DFT results

formula, case, method, remark, elastic strain energy [meV/atom], half-trace of the in-plane stress tensor (compression negative) [GPa]
B2 PdAl, biaxially strained by +2.4% in the (001) plane, HISS, "doubtful: the k-mesh, or the interpolation on it, may be too coarse", 11.44, 4.953
chalcopyrite CuInTe₂, biaxially strained by -0.5% in the (110) plane, DFT-r2SCAN, -, 0.434, -0.460